Computed values

Compound & Functional & Nearest-neighbor Cu distance at the saddle point of the minimum-barrier hop [Å] & hTS of the easiest hop (zero at the clean surface's outermost atom) [Å] & Bader charge at the saddle point of the lowest-barrier hop [e] & Size of the adatom's Hirshfeld spin moment at the activated state of the easiest hop [Bohr magnetons] \\
\hline
Ni adatom on Cu(100) & r²SCAN+rVV10 & 2.27 & 1.78 & 0.07 & 1.09 \\